With GGA-PBEsol, we obtain for a kink in a close-packed, triangular-microfaceted step of type B bounding the (111) terrace of iridium (Ir) in Fm3̄m (unreconstructed, from the vicinal (13 15 7) surface with kinks 9.5 Å apart and terraces 7.8 Å wide) a kink relaxation energy (unrelaxed minus relaxed) of 75 meV and an excess broken bonds per kink over a straight step (bond length ≤ 3.25 Å) of 1.